- SrTiO2Se (space group Pmm2): PET-OMat-S (machine-learned potential) (remark: without LO-TO splitting) top optical phonon 770 cm-1